Simulation summary

rhombohedral GaHgSSe in R3m; optB88-vdW; theoretical electronic band gap 0.00 eV
monoclinic Br₄NbOTl in C2, P = 1 GPa; RS-DDH; theoretical electronic band gap 1.95 eV
tetragonal BaPbSe₂ in P4/mmm; HSEsol; theoretical electronic band gap 1.50 eV
AlNbO4 in F-43m; r2SCAN-L; theoretical electronic band gap 4.99 eV
orthorhombic BrCaClCs₂I₂ in Immm; DFT (LDA); theoretical electronic band gap 3.89 eV
cubic IK₂O₆Y in Fm3̄m, (001) plane strained biaxially by +3%, remaining dimensions unchanged; DFT-r2SCAN; theoretical electronic band gap 2.61 eV
rhombohedral Li₇O₆Ta in R3, (112̄0) plane strained biaxially by -2.25%, remaining dimensions unchanged; DD-RSH-CAM; theoretical electronic band gap 8.11 eV
trigonal Cu₂F₆Ti in P3̄1m; r2SCANh; theoretical electronic band gap 1.57 eV
tetragonal As₆Hf₄PbSn in I4̄2m, ε_biax = +1.6% in the (100) plane; DFT-HSE06; theoretical electronic band gap 0.00 eV
orthorhombic Al₃As₃Ga₂Sb₂ in Imm2; DSH; theoretical electronic band gap 1.51 eV
HfTiSe2Te2 in P3m1, -2% biaxial strain in the (0001) plane; r2SCAN+rVV10; theoretical electronic band gap 0.00 eV
NbCo3Al2 in P4/mmm, at 10 GPa; HSEsol; theoretical electronic band gap 0.00 eV
monoclinic RhV in P2/m, ε_biax = +1% in the (001) plane; DFT-HSE06; theoretical electronic band gap 0.00 eV
CaGeO3 perovskite in Pnma, -2.25% biaxial strain in the (100) plane; r2SCAN+D3(BJ); theoretical electronic band gap 3.32 eV
rhombohedral FeGaLa₂O₆ in R3̄; optB88-vdW+SOC (remark: not the ground state); theoretical electronic band gap 0.22 eV
tetragonal InO (indium monoxide) in I4/mmm; DFT-HSE06; theoretical electronic band gap 1.63 eV
rhombohedral HgMg₂O₅Zn₂ in R3m, P = 3 GPa; HSEsol; theoretical electronic band gap 1.12 eV
tetragonal CuTl₅Y in P4/mmm, same cell size and shape as YCuIn₅; HSEsol; theoretical electronic band gap 0.00 eV
orthorhombic GeTa₅ in Cmmm; DFT-HSE06; theoretical electronic band gap 0.00 eV
Cd2MnI6 in P-31m; rVV10; theoretical electronic band gap 1.15 eV
VCuAu2 in I-4m2; vdW-DF-cx (remark: not the ground state); theoretical electronic band gap 0.00 eV
monoclinic AgAu₂ISe₃Te in Cm; TPSSh; theoretical electronic band gap 1.33 eV
orthorhombic Tl₃VO₄ (thallium(I) orthovanadate) in Imm2, -0.75% [100] uniaxial strain; GW (G0W0 from HSE06) (remark: doubtful: the step to a band edge, which was taken from another method's bands, may not hold here); theoretical electronic band gap 3.76 eV
trigonal AcLi₂NaP₂ in P3̄m1, ε_biax = -4.5% in the (0001) plane; r2SCAN+D3(BJ); theoretical electronic band gap 0.89 eV